Calculated properties

crystal; symmetry; case; functional; surface energy averaged over both terminations [J/m^2]; average tensile surface stress (τ11 + τ22)/2 [N/m]
CuScZrS₄; Imma, orthorhombic; (001) facet, Cu-terminated, with Sc₂S₄ beneath and, on the other side, Zr₂S₄-terminated, with Cu beneath; r²SCAN; 0.65; 0.0